With MACE-MPA-0 (machine-learned potential), we obtain for tetragonal Ge1 Ir2 Ni2 Si1 (space group P4mm) a lowest optical phonon frequency at Γ (imaginary shown as negative) of 73.51 1/cm.

With PET-OMat-S (machine-learned potential), we obtain for tetragonal Co4 Ga3 Ta1 (space group I4/mmm) a lowest optical phonon frequency at Γ (imaginary shown as negative) of 135.9 1/cm.

Calculations on hexagonal Ge1 Si1 (space group P-6m2) with PET-MAD-S 1.6 (machine-learned potential) yield a lowest optical phonon frequency at Γ (imaginary shown as negative) of 65.29 1/cm.

With PET-OMat-S (machine-learned potential), we obtain for hexagonal Ni7 Ti1 (space group P-6m2) a lowest optical phonon frequency at Γ (imaginary shown as negative) of 129.8 1/cm.

Calculations on purple plague (AuAl2) with r2SCAN+D4 yield a lowest optical phonon frequency at Γ (imaginary shown as negative) of 235.7 1/cm.

Calculations on orthorhombic Se3 Sn5 Te4 Zn2 (space group Imm2) with PET-MAD-S 1.6 (machine-learned potential) yield a lowest optical phonon frequency at Γ (imaginary shown as negative) of -121.2 1/cm.

With PET-MAD-S 1.6+D3(BJ) (machine-learned potential), we obtain for tetragonal C1 O2 (space group P4_2/mnm) (at 0.5 GPa) a lowest optical phonon frequency at Γ (imaginary shown as negative) of 108.1 1/cm.

Calculations on trigonal Al4 B2 P5 Sb1 (space group P3m1) with PET-OMat-S (machine-learned potential) yield a lowest optical phonon frequency at Γ (imaginary shown as negative) of 37.81 1/cm.

With DFT (r2SCAN), we obtain for tetragonal Co9 Fe1 Ti2 (space group P4/mmm) (remark: doubtful) a lowest optical phonon frequency at Γ (imaginary shown as negative) of 112.2 1/cm.

Calculations on orthorhombic In2 N5 Sc3 (space group Immm) (+3% biaxial strain in the (100) plane, other dimensions held) with DFT (PBEsol) yield a lowest optical phonon frequency at Γ (imaginary shown as negative) of 95.87 1/cm.

Calculations on orthorhombic B3 Hf2 (space group Cmcm) with PET-OMat-S (machine-learned potential) yield a lowest optical phonon frequency at Γ (imaginary shown as negative) of 120.2 1/cm.

With PET-OMat-S (machine-learned potential), we obtain for tetragonal Cu1 Ni6 W1 (space group P4/mmm) a lowest optical phonon frequency at Γ (imaginary shown as negative) of 129.5 1/cm.

With MACE-MPA-0 (machine-learned potential), we obtain for orthorhombic Ag1 Mn1 Te4 Ti1 (space group Imma) a lowest optical phonon frequency at Γ (imaginary shown as negative) of 20.34 1/cm.

Calculations on GeBi2S2Te2 (space group Pmm2) with PET-OMat-S (machine-learned potential) yield a lowest optical phonon frequency at Γ (imaginary shown as negative) of -137.5 1/cm.

With rev-vdW-DF2, we obtain for monoclinic O6 Pt2 Sn1 (space group C2/m) a lowest optical phonon frequency at Γ (imaginary shown as negative) of 73.71 1/cm.

With DFT (PBEsol), we obtain for tetragonal C2 Mo1 Si1 (space group P-4m2) (at 7.5 GPa) a lowest optical phonon frequency at Γ (imaginary shown as negative) of 186.1 1/cm.

With MACE-MPA-0 (machine-learned potential), we obtain for orthorhombic Ge4 Pd7 (space group Imm2) a lowest optical phonon frequency at Γ (imaginary shown as negative) of 49.89 1/cm.

Calculations on monoclinic Hf2 Mn1 Se4 (space group C2/m) with SevenNet-l3i5 (machine-learned potential) yield a lowest optical phonon frequency at Γ (imaginary shown as negative) of 54.53 1/cm.

With DFT (PBEsol), we obtain for LiBa4Nb3O12 (space group Im-3m) a lowest optical phonon frequency at Γ (imaginary shown as negative) of -123.6 1/cm, an orientationally averaged electronic relative permittivity εr,∞ of 5.288, a strong-absorption edge at α = 10 × 10⁴ cm⁻¹ of 2.884 eV, a reflectance (589 nm) of 19.73 %, a RI at 589 nm of 2.598 and an extinction coefficient at 589 nm of 0.000.

With DFT (r2SCAN), we obtain for tetragonal Lu1 Pd1 Sn2 (space group P4/nmm) a lowest optical phonon frequency at Γ (imaginary shown as negative) of 45.58 1/cm.

Calculations on cubic Ge2 Rh1 (space group Fm-3m) with PET-OMat-S (machine-learned potential) yield a lowest optical phonon frequency at Γ (imaginary shown as negative) of 157.7 1/cm.

Calculations on La2Pt3Zn3 (space group Amm2) with MACE-MPA-0 (machine-learned potential) yield a lowest optical phonon frequency at Γ (imaginary shown as negative) of 44.47 1/cm.

Calculations on cubic Be4 Ge1 Os1 (space group F-43m) with MACE-MPA-0 (machine-learned potential) yield a lowest optical phonon frequency at Γ (imaginary shown as negative) of 180.3 1/cm.

With DFT (r2SCAN), we obtain for SrMg2Cd2 (space group I4/mmm) a lowest optical phonon frequency at Γ (imaginary shown as negative) of 72.00 1/cm.

Calculations on tetragonal Ru8 Zr1 (space group I4/mmm) with PET-OMat-S (machine-learned potential) yield a lowest optical phonon frequency at Γ (imaginary shown as negative) of 98.90 1/cm.

Calculations on In5Ga2Sb7 (space group R3m) with DFT (PBEsol) yield a lowest optical phonon frequency at Γ (imaginary shown as negative) of 20.21 1/cm.

Calculations on monoclinic Ag2 Al1 In1 O4 (space group P2/m) with DFT (PBEsol) yield a lowest optical phonon frequency at Γ (imaginary shown as negative) of 73.56 1/cm.

With BEEF-vdW, we obtain for Pd3CuO (space group Pm-3m) a lowest optical phonon frequency at Γ (imaginary shown as negative) of 88.64 1/cm.

Calculations on trigonal Bi2 Zn1 (space group P-3m1) with vdW-DF2 yield a lowest optical phonon frequency at Γ (imaginary shown as negative) of 61.24 1/cm.

With rVV10, we obtain for triclinic C7H6BrN3O4S2 (space group P1) (remark: doubtful: the cell isn't fully relaxed) a lowest optical phonon frequency at Γ (imaginary shown as negative) of 51.67 1/cm.

With rVV10, we obtain for trigonal S1 Se9 Sn5 (space group P3m1) a lowest optical phonon frequency at Γ (imaginary shown as negative) of 13.49 1/cm.

With DFT (PBEsol), we obtain for tetragonal Np (space group P4/nmm) a lowest optical phonon frequency at Γ (imaginary shown as negative) of 82.40 1/cm.